DFT (PBEsol) run on GeSn₅ [F222, no. 22] finished: density of states within about 0.2 eV of the Fermi level = 0.442 states/eV per atom
DFT (PBEsol) run on LuB6 [Pm-3m] finished: density of states within about 0.2 eV of the Fermi level = 0.116 states/eV per atom, shear modulus (Hill average) = 56.78 GPa, Young's modulus (Hill average) = 154.0 GPa, elastic constant C11 = 455.7 GPa, elastic constant C12 = 39.90 GPa, elastic constant C44 = 13.84 GPa
WC run on TiSnS4, sheet, +1.2% biaxial strain in its plane finished: density of states within about 0.2 eV of the Fermi level = 0.131 states/eV per atom, energy relative to the unstrained cell = 2.071 meV/atom, mean in-plane stress, positive in tension = 0.977 N/m
DFT (PBEsol) run on indium [Im3̄m, no. 229] finished: density of states within about 0.2 eV of the Fermi level = 0.466 states/eV per atom, mean Fermi velocity = 14.96 10⁵ m/s, elastic constant C11 = 41.19 GPa, elastic constant C12 = 43.82 GPa, elastic constant C44 = 11.26 GPa
DFT (PBEsol) run on IrPdSi₂ [Pmm2, no. 25], in the IrNiSi₂ lattice finished: density of states within about 0.2 eV of the Fermi level = 0.265 states/eV per atom, mean Fermi velocity = 5.865 10⁵ m/s
DFT (r2SCAN) run on HfRh3 [Pm-3m], -1.2% biaxial strain in the (001) plane finished: density of states within about 0.2 eV of the Fermi level = 0.809 states/eV per atom, mean Fermi velocity = 4.644 10⁵ m/s, energy relative to the unstrained cell = 4.971 meV/atom, mean in-plane stress, positive in tension = -4.542 GPa
DFT (r2SCAN) run on ditungsten nitride [P3̄1m, no. 162] (remark: doubtful) finished: density of states within about 0.2 eV of the Fermi level = 0.496 states/eV per atom
DFT (r2SCAN) run on HfAu2 [I4/mmm], at 4 GPa finished: density of states within about 0.2 eV of the Fermi level = 0.459 states/eV per atom, mean Fermi velocity = 3.297 10⁵ m/s
DFT (PBEsol) run on MnNi₆Pt [Fm3̄m, no. 225], +1.5% uniaxial strain parallel to [001] finished: density of states within about 0.2 eV of the Fermi level = 1.228 states/eV per atom, largest spin moment on one atom = 3.435 μB, energy relative to the unstrained cell = 1.346 meV/atom, uniaxial stress, positive in tension = 2.631 GPa
DFT (PBEsol) run on CaCuHfO₄ [I4mm, no. 107] (remark: doubtful) finished: density of states within about 0.2 eV of the Fermi level = 0.095 states/eV per atom
DFT (PBE) run on molybdenum phosphide [P6₃/mmc, no. 194] finished: density of states within about 0.2 eV of the Fermi level = 0.449 states/eV per atom, mean Fermi velocity = 5.751 10⁵ m/s
revPBE+D3(BJ) run on Ag [Fm-3m] finished: density of states within about 0.2 eV of the Fermi level = 0.257 states/eV per atom, mean Fermi velocity = 14.49 10⁵ m/s
AM05 run on δ-tungsten mononitride, -1.6% uniaxial strain parallel to [11̄00] finished: density of states within about 0.2 eV of the Fermi level = 0.515 states/eV per atom, mean Fermi velocity = 7.076 10⁵ m/s
DFT (r2SCAN) run on Au2AgIn [P-6m2] finished: density of states within about 0.2 eV of the Fermi level = 0.272 states/eV per atom, mean Fermi velocity = 10.88 10⁵ m/s
LAK run on Al₂CoRh [P4/mmm, no. 123] finished: density of states within about 0.2 eV of the Fermi level = 0.313 states/eV per atom, mean Fermi velocity = 3.741 10⁵ m/s
DFT (PBE) run on HfN₅Nb₂Zr₂ [R3m, no. 160], -0.5% uniaxial strain parallel to [0001] finished: density of states within about 0.2 eV of the Fermi level = 0.362 states/eV per atom, energy relative to the unstrained cell = 0.283 meV/atom, uniaxial stress, positive in tension = -1.427 GPa